DFT results

Ta3Sn (Pm-3n)
functional: PBEsol
near-Fermi-level density of states (DOS, window half-width ≈ 0.4 eV): 1.005 states/eV per atom

Nb4W2RuCu (R-3m), neutral W vacancy, 32-atom cell
functional: BEEF-vdW
near-Fermi-level density of states (DOS, window half-width ≈ 0.4 eV): 0.661 states/eV per atom

ZrCrAlC (P-6m2)
functional: HSE06
near-Fermi-level density of states (DOS, window half-width ≈ 0.4 eV): 0.274 states/eV per atom
spin polarisation of the electronic states near the Fermi level: 2.72 %
largest atomic spin magnetic moment: 2.337 Bohr magnetons

Ga2Co2Y (Cmme), Zr at the Y position, site fraction 1/6
functional: PBEsol
near-Fermi-level density of states (DOS, window half-width ≈ 0.4 eV): 0.754 states/eV per atom